Simulation summary

We ran HISS on a Si dangling bond (backed by three O) with added OH near the interface of SiO2 on the polar faces of 4H-SiC (4.6 Å into the amorphous SiO2 from interface 1, the Si face, (0001), of 4H-SiC against SiO2) (remark: one site in one model; shallow levels aren't counted; a lower structure may be missing) and found that its equilibrium defect charge for any Fermi-level position in the band gap of 4H-SiC is 0.00 e.
We ran transition-state theory on HSE06-D3(BJ)//r2SCAN+rVV10 on the reaction O-H* + SnCl4 → O-SnCl3* + HCl on amorphous SiO2 dried to 1.4 free OH per nm², with strained Si atoms exposed (1.45 nm² cell, gas at 10 Pa) (remark: r2SCAN+rVV10 missed its lab check on sticking probabilities; one patch of a glass that a learned potential made; the slab has a lower form; with estimated vibrations) and found that its decadic logarithm of the rate coefficient in s⁻¹ for reaction out of the adsorbed state at 250 °C is 2.9.
We ran DFT-r2SCAN on an O atom (bonded to 2 In and 1 Ga; 3.80 Å from the defect) at an O vacancy (charge 0; the missing O was bonded to 2 In and 1 Ga; nearest metals Ga at 1.7 Å, In at 2.0 Å, In at 2.5 Å, Zn at 2.9 Å and In at 3.0 Å) in non-crystalline InGaZnO4 formed by cooling at 270 kelvin per picosecond (remark: not checked against measurements; a learned potential made the glass; with the core hole its sign may differ) and found that its O 1s XPS binding energy shift (initial-state approximation) referenced to the mean of all O sites in the defect-free film is -0.18 eV and its defect-induced initial-state shift in the O 1s binding energy of the same atom is 0.08 eV.
We ran HSE06 on r2SCAN geometries on an O atom (bonded to 1 In and 1 Ga; 3.89 Å from the defect) at an O vacancy (charge +2; the missing O was bonded to 2 In and 2 Ga; nearest metals Ga at 2.3 Å, In at 2.3 Å, Ga at 2.6 Å, In at 2.6 Å and In at 3.4 Å) in a-In–Ga–Zn–O with cation ratio In:Ga:Zn = 4:2:3 (remark: such values missed their lab check; a learned potential made the glass; the sign means little, as η is near 1) and found that its ¹⁷O C_Q is -5.60 MHz.
When h-BN-like Al0.67Sc0.33N with 8.33% La substitution on the cation sublattice, layers constrained to be planar (clamped to the wurtzite phase's (0001) plane at 0% biaxial strain, one quasi-random Al28Sc16La4N48 cell) is calculated with r2SCAN+rVV10, the average volume per cation is 22.53 Å³, the axial ratio c/a is 1.410 and the mean of the two in-plane normal stresses (positive in tension) is -22.2 GPa.
When a Cl atom (in Cl3Ta; bonded to Ta) of reacted TaCl5 (split into Cl3Ta (on Mo) and 2 × Cl (on Mo)) on clean Mo(110) (coverage 0.89 per nm²) is calculated with r2SCAN ΔSCF on r2SCAN+rVV10 geometries (remark: not checked against measurements; other products may be lower; a charge-transfer final state, so the main line may lie higher), the Cl 2p3/2 core-electron binding energy (CEBE) shift, with the work function of the surface without adsorbate added, vs. the mean CEBE of the inequivalent Cl atoms attached to Ta in an isolated TaCl5 molecule is -2.67 eV and the final-state (screening) part of the Cl 2p3/2 shift (relative to Cl bonded to Ta in gaseous TaCl5, the mean over its unlike such atoms, after adding the adsorbate-free surface's work function) is -2.05 eV.
We ran optB88-vdW//r2SCAN+rVV10 on the reaction O-H* + SiMe2(NMe2)2 → O-SiMe2(NMe2)* + HNMe2 (SiMe2(NMe2)2 = bis(dimethylamino)dimethylsilane) on hydroxylated (-111) surface of monoclinic ZrO2, with 4.5 bridging OH groups per nm² (1.33 nm² cell) (remark: r2SCAN+rVV10 missed its lab check on barriers; includes a rearrangement of the surface) and found that its activation energy Ea referenced to the adsorbed state is 0.87 eV.
When Si_Ga in hexagonal gallium(III) nitride (charge +1, C3v symmetry, local vibrational mode: the 3rd highest of 5, mainly a stretch of N-Si) is calculated with HSE06 at r2SCAN's lattice (remark: may lie within the host's longitudinal optical band), the harmonic vibrational frequency is 767 cm-1.